[PET-OMAD-S (machine-learned potential)] AgSnSb [F4̄3m]: formation energy = 0.06 eV/atom
[PBEsol] Zn4ScGaO7 [P63/mmc]: formation energy = -1.99 eV/atom
[MACE-MPA-0 (machine-learned potential)] RbY₂TlSe₄ [P6̄m2]: formation energy = -1.58 eV/atom
[SCAN] Fe4Co3Ni [Pmmm]: formation energy = -0.19 eV/atom
[optB86b-vdW] Rh₃Zn₂ [R3̄m] (remark: doubtful: it includes the strain energy of another functional's geometry): formation energy = -0.08 eV/atom
[PBEsol] CrAg3Te4 [Ima2]: formation energy = 0.06 eV/atom
[HSE06] HgGa₄As₄Se [R3m]: formation energy = -0.43 eV/atom
[r²SCAN+rVV10] MnN₂O₂ [P3̄m1]: formation energy = -1.17 eV/atom
[BEEF-vdW] Mg₇S₃Te₄ [R3m] (remark: doubtful: it includes the strain energy of another functional's geometry): formation energy = -1.09 eV/atom
[MS0] HfTaCoSi₂ [I4̄m2] (remark: doubtful: it includes the strain energy of another functional's geometry): formation energy = -0.28 eV/atom
[optB88-vdW] Au₃Ga [Pnma] (remark: doubtful: it includes the strain energy of another functional's geometry): formation energy = -0.03 eV/atom
[PBEsol+D3(BJ)] CsGaCdCl₆ [P312]: formation energy = -1.45 eV/atom